HSE06 + SOC gives In0.5625Al0.4375As0.4375Sb0.5625/In0.1875Al0.8125As0.4375Sb0.5625 on InAs(001) a CBM of In0.1875Al0.8125As0.4375Sb0.5625 relative to In0.5625Al0.4375As0.4375Sb0.5625 of 0.403 eV and a computed bandgap of In0.1875Al0.8125As0.4375Sb0.5625 of 1.467 eV.
HSE06 + SOC predicts that the In0.3125Ga0.6875As0.3125Sb0.6875/Al0.1875Ga0.8125As0.0625Sb0.9375 heterojunction on a (001) AlSb substrate has a CBM of Al0.1875Ga0.8125As0.0625Sb0.9375 relative to In0.3125Ga0.6875As0.3125Sb0.6875 of 0.407 eV and a computed bandgap of In0.3125Ga0.6875As0.3125Sb0.6875 of 0.220 eV.
HSE06 + SOC predicts that the AlxGa1−xAs (x = 0.5625)/In0.4375Al0.5Ga0.0625P heterojunction on a (110) GaAs substrate has a CBM of In0.4375Al0.5Ga0.0625P relative to Al0.5625Ga0.4375As of -0.156 eV.
HSE06 + SOC predicts that the InAs1−xPx (x = 0.6875)/InxAl1−xP (x = 0.5625) heterojunction on a (001) InP substrate has a CBM of In0.5625Al0.4375P relative to InAs0.3125P0.6875 of 0.621 eV.